| Compound | Space group | Theory | Fermi-level density of states [per eV per atom] |
|---|---|---|---|
| RbV3Sb5 | P6/mmm | r2SCAN+rVV10 | 0.33 |
| Eu2BN2Cl | R-3m, no. 166 | r2SCAN meta-GGA | 0.043 |
| Ga3RhTi | Pm-3m, no. 221 | r2SCAN meta-GGA | 0.56 |
| Zn5Cu4Y2 | Immm, no. 71 | r2SCAN meta-GGA | 0.41 |
| Al2Cu2Ni2TiZr | P-4m2, no. 115 | r2SCAN meta-GGA | 0.45 |
| copper gallium oxide | I-42d, no. 122 | r2SCAN meta-GGA | 0.18 |
| Sr2Au3Zn4Sn | P-4m2 | r2SCAN meta-GGA | 0.44 |
| Zr3CrIn3S8 | P2_1/m, no. 11 | r2SCAN meta-GGA | 0.45 |
| Sc6AlTe2 | P-62m | r2SCAN meta-GGA | 0.75 |
| Ga5InLa6 | Immm, no. 71 | r2SCAN meta-GGA | 0.43 |
| Ca12Cu6Ga | Im-3 | r2SCAN meta-GGA | 0.76 |
| Ti3ScSb2 | I4mm, no. 107 | r2SCAN meta-GGA | 0.58 |
| ZrNi15Si4 | P4/mmm | r2SCAN meta-GGA | 0.46 |
| Sn3La5C | P6_3/mcm, no. 193 | r2SCAN meta-GGA | 0.74 |
| In2Rh3Zr2 | R-3m, no. 166 | r2SCAN meta-GGA | 0.29 |
| FrAu | Cmcm | r2SCAN meta-GGA | 0.014 |